First-principles data

[a learned potential, on a structure that the potential relaxed and DFT didn't] Ir2B3 (P63/mmc): equilibrium volume V_0 from ML force field relaxation only (no DFT relaxation) = 9.94 A^3/atom, energy of formation ΔE_f from a machine-learned interatomic potential at the geometry optimized with that potential rather than DFT = -0.095 eV atom⁻¹, machine-learned force field energy above the hull of competing phases (MLFF-optimised geometry, not optimised by DFT) = 75 meV per atom
[a learned potential, on a structure that the potential relaxed and DFT didn't] Co2Ge3Te3 (R-3): equilibrium volume V_0 from ML force field relaxation only (no DFT relaxation) = 24.29 A^3/atom, energy of formation ΔE_f from a machine-learned interatomic potential at the geometry optimized with that potential rather than DFT = 0.124 eV atom⁻¹, machine-learned force field energy above the hull of competing phases (MLFF-optimised geometry, not optimised by DFT) = 367 meV per atom
[a learned potential, on a structure that the potential relaxed and DFT didn't] NaCa2Zn4N4F (R3m, no. 160): equilibrium volume V_0 from ML force field relaxation only (no DFT relaxation) = 12.74 A^3/atom, energy of formation ΔE_f from a machine-learned interatomic potential at the geometry optimized with that potential rather than DFT = -0.850 eV atom⁻¹, machine-learned force field energy above the hull of competing phases (MLFF-optimised geometry, not optimised by DFT) = 69 meV per atom
[a learned potential, on a structure that the potential relaxed and DFT didn't] Rb2Nb3W3O14F4 (Pmm2): equilibrium volume V_0 from ML force field relaxation only (no DFT relaxation) = 14.47 A^3/atom, energy of formation ΔE_f from a machine-learned interatomic potential at the geometry optimized with that potential rather than DFT = -2.618 eV atom⁻¹, machine-learned force field energy above the hull of competing phases (MLFF-optimised geometry, not optimised by DFT) = 51 meV per atom
[a learned potential, on a structure that the potential relaxed and DFT didn't] Ti4V2O13 (C2/c, no. 15): equilibrium volume V_0 from ML force field relaxation only (no DFT relaxation) = 10.26 A^3/atom, energy of formation ΔE_f from a machine-learned interatomic potential at the geometry optimized with that potential rather than DFT = -2.899 eV atom⁻¹, machine-learned force field energy above the hull of competing phases (MLFF-optimised geometry, not optimised by DFT) = 21 meV per atom
[a learned potential, on a structure that the potential relaxed and DFT didn't] Eu2Mg3Cu6In8 (R-3m, no. 166): equilibrium volume V_0 from ML force field relaxation only (no DFT relaxation) = 19.74 A^3/atom, energy of formation ΔE_f from a machine-learned interatomic potential at the geometry optimized with that potential rather than DFT = -0.181 eV atom⁻¹, machine-learned force field energy above the hull of competing phases (MLFF-optimised geometry, not optimised by DFT) = 96 meV per atom
[a learned potential, on a structure that the potential relaxed and DFT didn't] Mg3SiO2 (P-3m1, no. 164): equilibrium volume V_0 from ML force field relaxation only (no DFT relaxation) = 11.82 A^3/atom, energy of formation ΔE_f from a machine-learned interatomic potential at the geometry optimized with that potential rather than DFT = -1.960 eV atom⁻¹, machine-learned force field energy above the hull of competing phases (MLFF-optimised geometry, not optimised by DFT) = 174 meV per atom
[a learned potential, on a structure that the potential relaxed and DFT didn't] TlAgCd2Te4 (Pmn21): equilibrium volume V_0 from ML force field relaxation only (no DFT relaxation) = 33.77 A^3/atom, energy of formation ΔE_f from a machine-learned interatomic potential at the geometry optimized with that potential rather than DFT = -0.310 eV atom⁻¹, machine-learned force field energy above the hull of competing phases (MLFF-optimised geometry, not optimised by DFT) = 29 meV per atom
[a learned potential, on a structure that the potential relaxed and DFT didn't] Cs4Zr3Te8 (R-3m): equilibrium volume V_0 from ML force field relaxation only (no DFT relaxation) = 36.32 A^3/atom, energy of formation ΔE_f from a machine-learned interatomic potential at the geometry optimized with that potential rather than DFT = -1.069 eV atom⁻¹, machine-learned force field energy above the hull of competing phases (MLFF-optimised geometry, not optimised by DFT) = 117 meV per atom
[a learned potential, on a structure that the potential relaxed and DFT didn't] NbGaSi (Cmcm, no. 63): equilibrium volume V_0 from ML force field relaxation only (no DFT relaxation) = 15.29 A^3/atom, energy of formation ΔE_f from a machine-learned interatomic potential at the geometry optimized with that potential rather than DFT = -0.475 eV atom⁻¹, machine-learned force field energy above the hull of competing phases (MLFF-optimised geometry, not optimised by DFT) = 23 meV per atom
[a learned potential, on a structure that the potential relaxed and DFT didn't] Nb2IrC (R-3m, no. 166): equilibrium volume V_0 from ML force field relaxation only (no DFT relaxation) = 13.78 A^3/atom, energy of formation ΔE_f from a machine-learned interatomic potential at the geometry optimized with that potential rather than DFT = -0.518 eV atom⁻¹, machine-learned force field energy above the hull of competing phases (MLFF-optimised geometry, not optimised by DFT) = 152 meV per atom
[a learned potential, on a structure that the potential relaxed and DFT didn't] Ca2Si15As2 (P3m1, no. 156): equilibrium volume V_0 from ML force field relaxation only (no DFT relaxation) = 20.94 A^3/atom, energy of formation ΔE_f from a machine-learned interatomic potential at the geometry optimized with that potential rather than DFT = -0.160 eV atom⁻¹, machine-learned force field energy above the hull of competing phases (MLFF-optimised geometry, not optimised by DFT) = 110 meV per atom